Simulation summary

La3O6Zn(111) surface (#36)
functional: r2SCAN
surface energy: 0.79 J/m2

B2Nb2Ru (#128), He interstitial (He(i))
functional: r2SCAN
binding energy of one added He atom: -5.17 eV
volume that one added He atom takes up: 4.4 Å³
change of the cell's net moment with one He atom added: 0.00 μB